Calculated properties

compound, expt., method, remark, result
CoSi(110) on a MoO3(100) substrate, -, r2SCAN+rVV10, this method failed a lab check: work of separation, interface separation energy 1.27 J/m²
Ge2ON2(100)/Au2O3(010) heterojunction, -, r2SCAN+rVV10 with HSE06 band edges, -, valence band step from Au2O3 to Ge2ON2 -0.55 eV; conduction band step from Au2O3 to Ge2ON2 1.41 eV
"interface between crystalline NiRu and a-Al2O3, with 2 O/nm² at the interface", -, r²SCAN, a learned potential made the glass, "Φ_m,vac (separated metal slab) 5.534 eV; unrelaxed interfacial separation energy per unit area 1.670 J/m²"
Pnma NiSi(111) on Pnma PbBr2(001), -, r2SCAN+rVV10, -, d_min (film–substrate) 2.33 Å; interfacial dipole 0.19 eV
Fm-3m Ar(111) on R-3c AlF3(0001), -, r2SCAN+rVV10, -, interface separation energy 0.05 J/m²; d_min (film–substrate) 3.09 Å; interfacial dipole -0.01 eV
WRh3/ZnO(10-10) stack, -, r2SCAN with HSE06 band edges, this method failed its lab check, electron Schottky barrier -0.09 eV; hole Schottky barrier 2.59 eV
"Si(100)/Si3Ge(110) [diamond structure (100)] heterojunction, fit 2", "the interface of Si with Si0.75Ge0.25: conduction band offset 0 eV (in size, film, strained, on unstrained Si (y = 0), error 60 meV, in situ x-ray photoemission); the interface of Si0.75Ge0.25 with Si: valence band offset 0.13 eV (Si0.75Ge0.25's edge is the higher)", r2SCAN+rVV10 with dielectric-dependent hybrid r2SCAN band edges, not checked against measurements, valence band step from Si3Ge to Si -0.26 eV; conduction band step from Si3Ge to Si 0.05 eV
CsPbCl3(110)/HoAuSn(110) heterojunction, -, r2SCAN+rVV10 with HSE06 band edges, 4f levels left out, valence band step from HoAuSn to CsPbCl3 -1.20 eV